{"compound": "ordered Pd2Ge0.5Si0.5", "space_group": "#12", "system": "(001) biaxial strain, ε = -1.2%", "method": "MACE-MPA-0 (machine-learned potential)", "remark": "doubtful", "ΔE vs. the undeformed cell [meV/atom]": 2.514, "mean biaxial stress (tension positive) [GPa]": -2.053}